Calculated properties

Q: What does DFT-PBEsol give for the (001) surface of LaScIn [No. 129] (7.8 Å thick film)?
A: The calculated energy gap is 0.00 eV.

Task: estimate the DFT-r2SCAN result for a neutral Si vacancy (site 7 of 8) in SnGe5Si8 [Cm] (28-atom cell, from the pure elements).
Answer: formation enthalpy 2.95 eV

Task: estimate the optB88-vdW result for Ca2LaRh [No. 63].
Answer: DOS near EF (about ±0.4 eV) 0.770 states/eV per atom

Q: What does vdW-DF2 give for the (010) surface of sanguite (potassium trichlorocuprate(II)) (13.7 Å thick film) (remark: not the ground state)?
A: The highest spin magnetic moment among all atomic sites is 0.492 μB.

Q: What does DFT-r2SCAN give for a thin (001)-oriented layer of Ni2Al5 (thickness: approx. 10 Å)?
A: The DOS near EF (about ±0.2 eV) is 0.355 states/eV per atom.

Q: What does HSE03 give for a substitutional Be impurity at the Pt site in L12 Pt3Sn [No. 221] (with 8.33% beryllium)?
A: The DOS near EF (about ±0.4 eV) is 0.288 states/eV per atom.

Task: estimate the DFT-PBEsol result for Mg2PbSiP4 [I-4].
Answer: longitudinal sound velocity vl (polycrystalline) 5.220 km/s, aggregate shear-wave velocity VS 2.712 km/s and Debye temperature from elastic constants 316.1 K

Q: What does DFT-r2SCAN give for Hf2PSe [R3m]?
A: The DOS near EF (about ±0.4 eV) is 0.544 states/eV per atom.

Q: What does DFT-HSE06 give for the (11-20) surface of RhCo3Ni2 [P3m1] (7.6 Å film) (remark: doubtful: it includes the strain energy of another functional's geometry)?
A: The surface formation energy is 1.72 J m-2.

Q: What does DFT-r2SCAN give for Hf3Zr3TaN8 [No. 166]?
A: The unit cell dimension a is 6.374 Å and the unit cell dimension c is 15.68 Å.

Task: estimate the DFT-HSE06 result for Cu2TeS [P21].
Answer: DOS near EF (about ±0.4 eV) 0.115 states/eV per atom

Q: What does HISS give for CdHg3ZnSe5 [No. 44]?
A: The calculated energy gap is 0.84 eV.